* gas-phase reaction Si(vinyl)F3 → SiHF3 + C2H2: transition-state theory on r²SCAN-D4//PBE0-D3(BJ) (remark: not checked against measurements) log10 of the high-pressure rate constant in s⁻¹ (200 °C) -27.6, log10 of the high-pressure rate constant in s⁻¹ (300 °C) -20.4, log10 of the high-pressure rate constant in s⁻¹ (400 °C) -15.4